{"formula": "Ga2O3 (amorphous)", "case": "O vacancy (charge +1; the missing O was bonded to 3 Ga; nearest metals Ga at 1.7 Å, Ga at 2.1 Å, Ga at 2.4 Å, Ga at 2.6 Å and Ga at 3.3 Å)", "xc": "HSE06 hybrid DFT", "remark": "not checked against measurements; a learned potential made the glass", "energy relative to the mean of the two neighbouring charge states (positive if this form is never stable) [eV]": 0.53}